Formula & Space group & Method & Remark & Energy of mixing from LaZn4 and LaAg4 in the Cmcm structure [meV/atom] \\
\hline
monoclinic La₂Zn₃Ag₅ & C2 & SOGGA & doubtful: the cell and its end members may not have kept one structure & -7.529 \\
orthorhombic La₂ZnAg₇ & Amm2 & PET-OMat-S (machine-learned potential) & doubtful: the cell and its end members may not have kept one structure & -9.850 \\